1. Mg₃Ti₂O₅ (R3̄m, #166): Slack's formula on r²SCAN's elastic constants Slack-model lattice thermal conductivity κ_L at 300 K 71.2 W/(m K)
2. yttrium oxytelluride (P3̄m1, #164): Slack's formula on r²SCAN's elastic constants Slack-model lattice thermal conductivity κ_L at 300 K 18.4 W/(m K)